Calculated properties

NbRe2Ta in C2/m, no. 12; DFT (PBEsol); mean distance from the Re site to its 8 nearest neighbours: 2.742 Å
PdCuAuSn in Pmm2; MACE-MPA-0 (machine-learned potential); volume: 16.9 Å³/atom
Al2AsBP2 in Imm2, no. 44; DFT (PBEsol); bulk modulus: 98 GPa
GeSi3Ti4 in P2/m, no. 10, at 15 GPa; MACE-MPA-0 (machine-learned potential); volume: 13.4 Å³/atom
Co3NiSi8 in Cmmm, no. 65, at 10 GPa; DFT (PBEsol); longest distance from Ni to its first shell of neighbours: 2.293 Å; change in volume: -4.624 %
CoGa8Pr2 in P4/mmm, no. 123; DFT (PBE); lattice constant a: 4.338 Å; lattice constant c: 11.45 Å
Al2AsSb in Pmn2_1, no. 31, on the lattice of Ga2AsSb; PET-OMat-S (machine-learned potential); lowest optical phonon at the zone centre (negative if imaginary): 61.35 cm⁻¹
Co2Al5 in P63/mmc; AM05; density of states within about 0.4 eV of the Fermi level: 0.284 states/eV per atom
Cr2Tl in I4/mmm, no. 139, +1% uniaxial strain along [001]; r2SCAN meta-GGA; density of states within about 0.2 eV of the Fermi level: 0.781 states/eV per atom; mean Fermi velocity: 3.529 10⁵ m/s
CuMg5O6 in C2/m, no. 12; DFT (PBE); density: 4.036 g/cm³; mean distance to the nearest neighbour: 2.067 Å; lattice constant a: 15.49 Å; lattice constant b: 3.035 Å; lattice constant c: 5.167 Å; β of the conventional cell: 107.8 °
InN4Sc3 in R-3m, no. 166, +3.6% uniaxial strain along [1-100], other dimensions held; DFT (PBEsol) (remark: doubtful); mean electron mass: 0.42 m_e
Al2Ga2InN6Y in Cm, no. 8; DFT (PBEsol); lattice constant a: 12.24 Å; lattice constant b: 3.305 Å; lattice constant c: 7.832 Å; density: 5.235 g/cm³; mean distance to the nearest neighbour: 1.946 Å; β of the conventional cell: 105.6 °
MoN in P63/mmc, -1.6% biaxial strain in the (0001) plane; r2SCAN meta-GGA; lattice constant a: 2.800 Å; lattice constant c: 11.49 Å; density: 9.356 g/cm³; mean distance to the nearest neighbour: 2.144 Å; shortest distance from Mo to its first shell of neighbours: 2.124 Å; longest distance from Mo to its first shell of neighbours: 2.203 Å; vs observed: unstrained MoN (hexagonal): density = 9.2 g/cm³ (298 K)
GeO4Si in Fmmm, no. 69; DFT (PBE); mean electron mass: 0.53 m_e
CoIrRuTa in Pmmm, no. 47; MACE-MPA-0 (machine-learned potential); energy of formation: -0.37 eV/atom
Al3PAsSb in Imm2; DFT (PBEsol); energy of formation: -0.33 eV/atom